Simulation summary

## Pb2WO5 (space group C2/m)
r²SCAN+rVV10 results
volume per atom: 17 Å³/atom